Calculated properties

compound; case; method; remark; vibrational frequency in the harmonic approximation [cm⁻¹]
Si(100)-(2×1) with 0.5 ML NH2 and 0.5 ML H (one of each on every dimer, NH2 all on one side of the row); "band of the antisymmetric N-H stretch of NH2 bonded to Si (the lower in wavenumber of 2 such; one mode per cell) at the reacting site after the step N-H* + MoO2Cl2 → N-MoO2Cl* + HCl, 1.2 nm² cell"; DFT-PBEsol; the product may have lower forms; 3461